We ran r2SCAN + SOC on Ba₃P₄ (No. 43) (remark: The undoped crystal's own electrons and holes change the coefficient by 10 μV/K or more up to 10¹⁸ per cm³ at 600 K and up to 10¹⁹ at 900 K, and the second set's often at heavier doping and lower temperature too. Those values, of which some even have their sign reversed, hang on the gap, and on giving electrons and holes the same relaxation time. r2SCAN usually makes a gap too narrow. HSE06 gives these bands a gap of 1.09 eV) and found that its intrinsic carrier concentration n_i at T = 300 K is 4.9e+13 cm^-3, its intrinsic carrier concentration n_i at T = 600 K is 1.2e+17 cm^-3 and its intrinsic carrier concentration n_i at T = 900 K is 2.5e+18 cm^-3. We ran HSE06 + SOC on BiSb₃Te₆ (No. 166) and found that its intrinsic carrier concentration n_i at T = 300 K is 3.9e+17 cm^-3, its intrinsic carrier concentration n_i at T = 600 K is 6.3e+18 cm^-3 and its intrinsic carrier concentration n_i at T = 900 K is 2.2e+19 cm^-3.